First-principles data

optB88-vdW predicts that AgNi₄Co₃ (space group P2/m, #10) has a DOS near EF (about ±0.2 eV) of 1.335 states/eV per atom, a spin polarisation of the electronic states near the Fermi level of -75.41 % and a maximum spin magnetic moment on a single atom of 1.711 μ_B.